DFT results

| crystal | system | theory | remark | stable charge state at the VBM of amorphous InGa3Zn2O8 [e] | equilibrium defect charge in the n-type limit, EF = EC of amorphous InGa3Zn2O8 [e] |
|---|---|---|---|---|---|
| N on O's site near the interface of amorphous Al2O3 on amorphous InGa3Zn2O8 | 6.3 Å into the amorphous InGa3Zn2O8 from interface 1 | HISS | one site in one model; shallow levels aren't counted; includes a wider rearrangement of the stack; a more oxidized form may be more stable | 5 | -1 |